DFT results

Task: estimate the PBEsol on HSE06 geometries result for S on N's site next to a vacancy of Al in wurtzite AlN (P63mc) (charge +1, spin 3/2, about Cs symmetry, nucleus: N with 4 Al at 1.89 Å, 2.87 Å from the atom with the most spin, mean of 2 alike) (remark: the ground state is unsure).
Answer: isotropic ¹⁴N hyperfine coupling a 1.05 MHz, axial ¹⁴N hyperfine coupling b (A∥ = a + 2b) 0.94 MHz, quadrupole coupling eQVzz/h of ¹⁴N 0.22 MHz and net spin on the atom (in its Voronoi cell) 0.052 electrons